Calculated properties

- (2×1)-reconstructed Si(100) surface with each dimer atom capped by a single F, etch step (*Ge)(*Si)(*SiF)SiF + HF(g) → (*Si)(*SiF)SiF2 + *GeH (HF breaking the Si-Ge back bond; Ge in place of one of the site's Si neighbours), 1.18 nm² cell: r²SCAN+rVV10 zero-point contribution to the activation barrier measured from the adsorbed reactant -0.08 eV, ΔE_ZPE of the transition state vs. separated reactants -0.03 eV, zero-point vibrational energy (ZPVE) correction to the pre-reaction adsorption energy 0.05 eV, ZPE correction to the reaction energy (separated reactants → product) 0.01 eV
- α-cristobalite SiO2(101) with 4.9 single silanols per nm², reaction O-Si(nPr)Cl2* + H2O → O-Si(nPr)Cl(OH)* + HCl (co-reactant's ligand exchange; following O-H* + Si(nPr)Cl3 → O-Si(nPr)Cl2* + HCl; the grafted Si is bonded to one O of the surface), 1.63 nm² cell: r²SCAN+rVV10 ZPE contribution to the surface reaction barrier Ea, referenced to the adsorbed reactant 0.02 eV, ΔE_ZPE of the TS with respect to the separated reactants 0.13 eV, zero-point vibrational energy (ZPVE) correction to the adsorption energy of the reactant before it reacts 0.10 eV, zero-point energy correction to the reaction energy from the separated reactants to the separated products -0.02 eV
- otherwise chlorine-covered, 2×1-reconstructed (001) surface of silicon, reaction CH3* + H* → CH4(g) (recombinative desorption) at the two atoms of one dimer (Ge-CH3 and Ge-H), 2.36 nm² cell: r²SCAN+rVV10 zero-point correction to the activation barrier -0.11 eV, zero-point correction to the reaction energy (to the separated products) 0.00 eV
- slab of Ge(111) whose top-layer atoms are each capped with one H, etch step (*Ge)SiHF2 + HF(g) → *GeH + SiHF3(g) (HF breaking the last Si-Ge back bond), 1.25 nm² cell: r²SCAN+rVV10 zero-point contribution to the activation barrier measured from the adsorbed reactant -0.12 eV, ΔE_ZPE of the transition state vs. separated reactants -0.06 eV, zero-point vibrational energy (ZPVE) correction to the pre-reaction adsorption energy 0.06 eV, zero-point energy correction to the reaction energy from separated reactants to separated products 0.02 eV